| Formula | Case | Method | Remark | Result |
|---|---|---|---|---|
| bare TiN(100) | reaction LaCp3 → La(C5H5)2* + C5H5* (LaCp3 = tris(cyclopentadienyl)lanthanum) at a full inhibitor layer of butanethiol (bound by BuSH → C4H9S* + ½ H2; 5.6 per nm²), less one molecule per cell,, 1.78 nm² cell, gas at 10 Pa | transition-state theory on rev-vdW-DF2//r²SCAN+rVV10 | not checked against measurements; from a constrained structure, not a true saddle; the final products' energy is unknown; the reference layer relaxed to a lower form; with estimated vibrations | log10 of the net rate per site in s⁻¹, ignoring competing reactions (150 °C) -62.5; log10 of the net rate per site in s⁻¹, ignoring competing reactions (250 °C) -50.8; log10 of the net rate per site in s⁻¹, ignoring competing reactions (350 °C) -42.8 |
| amorphous HfO$_2$ with 6.7×10¹⁴ OH/cm² | reaction [C4H9S]* + ZrCp(NMe2)3 → NMe2* + [C4H9S]Zr(C5H5)(NMe2)2 (ZrCp(NMe2)3 = (cyclopentadienyl)tris(dimethylamido)zirconium) at a full inhibitor layer of butanethiol (bound by BuSH + OH* → C4H9S* + H2O; 3.3 per nm²), 1.19 nm² periodic slab model | r²SCAN+rVV10 | not checked against measurements; from a constrained structure, not a true saddle; one patch of a glass that a learned potential made | transition-state energy (relative to the separated reactants) 0.39 eV; activation barrier (from the adsorbed state) 1.20 eV |
| clean Ru(0001) | reaction HfCl4 → HfCl3* + Cl* at a full inhibitor layer of (dimethylamino)dimethyl(octyl)silane (bound by SiMe2(nOct)(NMe2) → SiC12H28N* + ½ H2; 1.9 per nm²), less one molecule per cell,, 1.57 nm² slab cell, gas phase at 10 Pa | transition-state theory on optB88-vdW//r²SCAN+rVV10 | not checked against measurements; from a constrained structure, not a true saddle; the inhibitors move aside, over an unknown barrier; the rate leaves out the wait in a deeper state, so may be far too fast; the reference layer relaxed to a lower form; the top may be a constrained point on the way into the layer; with estimated vibrations | log10 of the reverse rate constant in s⁻¹ (250 °C) -2.0; log10 of the reaction probability per collision (250 °C) 0.0 |
| clean Cu(111) | reaction CoCp(CO)2 → Co(C5H5)(CO)* + CO* (CoCp(CO)2 = dicarbonyl(cyclopentadienyl)cobalt) at a full inhibitor layer of acetylacetone (enol) (bound by Hacac → C5H7O2* + ½ H2; 2.7 per nm²), 1.48 nm² slab cell, gas phase at 10 Pa | transition-state theory on optB88-vdW//r²SCAN+rVV10 | not checked against measurements; a higher saddle may lie on the way; the inhibitors move aside, over an unknown barrier; with estimated vibrations | Arrhenius activation energy of the reaction from the adsorbed state (250 °C) 0.39 eV; log10 of the rate constant of the reaction from the adsorbed state in s⁻¹ (250 °C) 9.4; log10 of the reverse rate constant in s⁻¹ (250 °C) 9.5; log10 of the forward rate per site in s⁻¹, ignoring the reverse reaction (250 °C) 0.6 |
| amorphous SiO$_2$ with 4.1×10¹⁴ OH/cm² | reaction O-H* + Ru(tmm)(CO)3 → O-Ru(CO)3(tmm·H)* (Ru(tmm)(CO)3 = tricarbonyl(trimethylenemethane)ruthenium) at a full inhibitor layer of octylphosphonic acid (bound by OctPO3H2 + OH* → PC8H18O3* + H2O; 4.1 per nm²), less one molecule per cell,, 1.45 nm² periodic slab model | r²SCAN+rVV10 | an unconfirmed saddle; one patch of a glass that a learned potential made; the reference layer relaxed to a lower form; the slab has a lower form | reacting H-C distance at the transition state 1.29 Å; reacting Ru-O distance at the transition state 3.39 Å; reacting O-H distance at the transition state 1.42 Å; reacting Ru-C distance at the transition state 2.41 Å |
| clean Mo(110) | reaction C3H7Si* → C3H7* + Si* at a full inhibitor layer of trichloro(propyl)silane (bound by Si(nPr)Cl3 → SiC3H7* + 3 Cl*; 2.0 per nm²), 1.54 nm² periodic slab model | transition-state theory on rev-vdW-DF2//r²SCAN+rVV10 | r2SCAN+rVV10 missed its lab check on layers' densities and losses; other bonds change too; the products may lie far above their lowest places; with estimated vibrations | log10 of the reverse rate constant in s⁻¹ (250 °C) 8.3 |
| uncovered cubic TaN(100) in a distorted form | H2 adsorbed on a full inhibitor layer of acetic acid (bound by AcOH → C2H3O2* + ½ H2; 5.2 per nm²), 1.54 nm² slab cell, gas phase at 10 Pa | transition-state theory on optB88-vdW//r²SCAN+rVV10 | r2SCAN+rVV10 missed its lab check on layers' densities and losses; the ideal slab's distortion is peculiar to this cell | log10 of the equilibrium fractional coverage by the intact molecule, ignoring reactions (250 °C) -8.7 |
| clean W(110) | tetrakis(tert-butoxo)hafnium adsorbed on a full inhibitor layer of butanethiol (bound by BuSH → C4H9S* + ½ H2; 6.1 per nm²), 1.48 nm² slab cell, gas phase at 10 Pa | transition-state theory on optB88-vdW//r²SCAN+rVV10 | not checked against measurements; with estimated vibrations | log10 of the equilibrium fractional coverage by the intact molecule, ignoring reactions (250 °C) -9.0 |
| β-Si$_3$N$_4$(0001) terminated with 6.0 Cl/nm² and 6.0 NH/nm² | reaction N-H* + HfCl4 → N-HfCl3* + HCl, 1.50 nm² periodic slab model | r²SCAN+rVV10 | not checked against measurements | reaction energy (from the separated reactants to the adsorbed products) 1.76 eV; reaction energy (from the separated reactants to the separated products) 1.91 eV; desorption energy of the gaseous product 0.15 eV |
| Si$_{0.5}$Ge$_{0.5}$(100)-2×1 surface with one hydrogen atom bonded to each end of every dimer | reaction Si-H* + SiH3Cl → Si-Cl* + SiH4, 1.22 nm² slab cell, gas phase at 10 Pa | transition-state theory on r²SCAN+rVV10 | this method missed its lab check on sticking probabilities; one random arrangement of the alloy; with estimated vibrations | log10 of the prefactor of the reaction from the adsorbed state in s⁻¹ (250 °C) 12.4; log10 of the rate constant of the reaction from the adsorbed state in s⁻¹ (250 °C) -3.6 |
| amorphous WO3 with 4.1 OH per nm² (a model of tungsten's native oxide) | reaction O-H* + MoCl5 → O-MoCl4* + HCl at a full inhibitor layer of acetic acid (bound by AcOH + OH* → C2H3O2* + H2O; 3.4 per nm²), less one molecule per cell,, 1.46 nm² cell | rev-vdW-DF2//r²SCAN+rVV10 | not checked against measurements; a product has no bond to the surface, and might desorb; may be too low, as electrons probably enter the slab's coarsely sampled conduction band; one patch of a glass that a learned potential made | reaction energy (from the separated reactants to the separated products) 0.29 eV |
| amorphous MoO$_3$ with 4.1 OH/nm² (model of the native oxide on Mo) | reaction Ru(EtCp)2 → C14H17Ru* + H* (by C-H scission; Ru(EtCp)2 = bis(ethylcyclopentadienyl)ruthenium) at a full inhibitor layer of 3-hexyne (bound by hexyne + H* → C6H11*; 2.7 per nm²), 1.46 nm² slab cell, gas phase at 10 Pa | transition-state theory on rev-vdW-DF2//r²SCAN+rVV10 | not checked against measurements; a higher saddle may lie on the way; its electronic state is in doubt; no saddle was found; one patch of a glass that a learned potential made; the product can fall back, so it assumes a further step that takes 1 s; the products lie above the transition state; with estimated vibrations | log10 of the net rate per site in s⁻¹, ignoring competing reactions (150 °C) -15.6; log10 of the net rate per site in s⁻¹, ignoring competing reactions (250 °C) -15.3; log10 of the net rate per site in s⁻¹, ignoring competing reactions (350 °C) -15.0 |
| Si(100) (2×1) reconstructed surface with every dimer atom capped by one H | reaction C4H10O3P* + H2 → BuPO3H2 + H* at a full inhibitor layer of butylphosphonic acid (bound by BuPO3H2 + H* → PC4H10O3* + H2; 5.1 per nm²), 1.18 nm² periodic slab model | r²SCAN+rVV10 | this method missed its lab check on layers' densities and losses; from a constrained structure, not a true saddle | activation barrier (from the adsorbed state) 2.69 eV; transition-state energy (relative to the separated reactants) 2.65 eV |
| disordered RuO2 layer on Ru(0001), with 3.8 OH per nm² (a model of ruthenium's native oxide) | reaction O-H* + HfCpCl3 → O-Hf(C5H5)Cl2* + HCl (HfCpCl3 = trichloro(cyclopentadienyl)hafnium), 1.57 nm² cell | r²SCAN+rVV10 | one patch of a glass that a learned potential made; other bonds change too | Bader charge of the reacting H atom at the transition state 0.43 e; Bader charge of the reacting Hf atom at the transition state 2.59 e; Bader charge of the reacting Cl atom at the transition state -0.41 e |
| AlN(0001), with NH2 on three in four of the top Al atoms and NH3 on the rest, carrying the product of N-H* + Ru(acac)3 → N-Ru(acac)2* + Hacac | H2 adsorbed, 1.00 nm² cell | optB88-vdW//r²SCAN+rVV10 | not checked against measurements; the polar slab has an unscreened field; the precursor's own reaction is doubtful | molecular adsorption energy (negative if bound) -0.13 eV |
| bare Co(0001) | reaction CoCp(CO)2 → Co(CO)2* + C5H5* (CoCp(CO)2 = dicarbonyl(cyclopentadienyl)cobalt) at a full inhibitor layer of butanethiol (bound by BuSH → C4H9S* + ½ H2; 6.1 per nm²), 1.47 nm² cell, gas at 10 Pa | transition-state theory on optB88-vdW//r²SCAN+rVV10 | not checked against measurements; from a constrained structure, not a true saddle; the inhibitors move aside, over an unknown barrier; the top may be a constrained point on the way into the layer; with estimated vibrations | Arrhenius activation energy of the reaction from the adsorbed state (250 °C) 4.14 eV; log10 of the rate constant of the reaction from the adsorbed state in s⁻¹ (250 °C) -27.9; log10 of the reaction probability per collision (250 °C) -41.6 |